{"formula": "hydroxylated monoclinic HfO2(001), with 7.6 bridging OH per nm², then modified (OH replaced by Br: 0.9 per nm²)", "case": "recoil ejection of Br from the surface, single trajectory, topmost Br bonded to 1 surface Hf atom and given 5.766 eV of kinetic energy along the outward normal, 1.06 nm² supercell, T = 0 K", "xc": "r2SCAN molecular dynamics", "greatest force pulling the Br back [eV/Å]": 1.34, "rise of the Br at the greatest force [Å]": 0.76, "angle of its flight from the normal (as the Br comes clear) [degrees]": 3, "kinetic energy of its lateral motion (as the Br comes clear) [eV]": 0.01, "kinetic energy of the slab (as the Br comes clear) [eV]": 0.09, "largest displacement in the slab (as the Br comes clear) [Å]": 0.43}